DFT results

We ran r2SCAN on tetragonal SmAlGe (space group I4₁md) and found that its shear modulus is 58.4 GPa, its Young's modulus is 143 GPa, its Poisson ratio is 0.22, its density is 6.41 g/cm³, its hydrostatic bulk modulus is 84.3 GPa and its universal anisotropy index is 0.18.
We ran r2SCAN on tetragonal AgPdPtF₆ (space group P4₂nm) and found that its electron density of states mass is 2.4 m_e, its effective density of conduction states at 300 K is 9.4e+19 per cm³, its distance to the next conduction band of its spin is 0.00 eV, its distance to the conduction bottom of the other spin is 0.50 eV, its hole mass is 2.2 m_e and its hole density of states mass is 5.7 m_e.
When AgSeS2O8 (space group C2/m) is calculated with HSE06, the sizes of the largest moments within atomic spheres (Se) is 0.35 μB.
When tetragonal NbMoPt₁₄ (space group P4/mmm) is calculated with r2SCAN, the colour CIELAB (L*) is 87, the colour CIELAB (a*) is 0.00, the colour CIELAB (b*) is 2 and the colour CIELAB (C*) is 2.
When Pb3Si2B6O16 (space group P-1) is calculated with r2SCAN + spin-orbit coupling, the valence spin splitting is 0.00 meV, the valence spin splitting coefficient α is 0.00 eV Å, the conduction spin splitting is 0.00 meV and the conduction spin splitting coefficient α is 0.00 eV Å.
We ran r2SCAN on orthorhombic Zr₄Ga₃Ge (space group Pmm2) and found that its absorption of a small sphere in water (400 to 700 nm) is 14 μm²/μm³ and its absorption of a small sphere in water (700 to 1350 nm) is 6.5 μm²/μm³.
When orthorhombic La₆AuZn₂ (space group Fmmm) is calculated with r2SCAN, the electrons per atom (filled shells, Zn 3d) is 9.9 and the band centre from the Fermi level (filled shells, Zn 3d) is -7.20 eV.
We ran r2SCAN+U on monoclinic CoMnSeO₆ (space group C2/c) and found that its mean Bader charge (Co) is 1.55 e, its mean Bader charge (Mn) is 1.92 e, its mean Bader charge (Se) is 2.90 e and its mean Bader charge (O) is -1.06 e.
We ran r2SCAN on Pt9In2Ga (space group P4/mmm) and found that its plasma frequency is 4.13 eV, its rms Fermi velocity is 3.77 ×10⁵ m/s, its resistivity times mean free path is 11.9 ×10⁻¹⁶ Ω m², its lowest plasma frequency is 3.44 eV, its highest plasma frequency is 4.43 eV and its resistivity times mean free path along best axis is 10.4 ×10⁻¹⁶ Ω m².
We ran r2SCAN on tetragonal AgFeOSe (space group P4/nmm) and found that its electrons per atom (filled shells, Se 4p) is 4.8 and its band centre from the valence band top (filled shells, Se 4p) is -3.40 eV.
When orthorhombic LiFeBr₃ (space group Ama2) is calculated with HSE06, the computed band gap is 3.8 eV.
We ran r2SCAN on trigonal Mg₃Cu₈Ag (space group P3m1) and found that its formation energy is -0.1 eV/atom.
We ran r2SCAN on tetragonal Mg₂Zr₂Zn (space group I4/mmm) and found that its interband ε2 (3 eV) is 15 and its interband ε2 (5 eV) is 4.7.
When rhombohedral BaCu₆Al₁₂ (space group R3̄m) is calculated with r2SCAN, the nearest neighbours (Cu–Al) is 2.42 Å and the nearest neighbours (Ba–Al) is 3.51 Å.
We ran r2SCAN on tetragonal RuRh₄In₅ (space group P4/mmm) and found that its shear modulus is 70.5 GPa, its Young's modulus is 186 GPa, its Poisson ratio is 0.32, its density is 11 g/cm³, its hydrostatic bulk modulus is 174 GPa and its universal anisotropy index is 0.60.
We ran HSE06 on tetragonal Ba₂InO₃I (space group P4/nmm) and found that its computed band gap is 3.0 eV.